## amorphous NbN with one Nb atom replaced by In, mean over sites
PBEsol on r2SCAN geometries results
remark: not checked against measurements; a learned potential made the glass; some hops differ from the host atom's; sites were chosen for an easy hop of the host's atom
energy gained on bringing a Nb vacancy from far away to a neighbouring site: 0.37 eV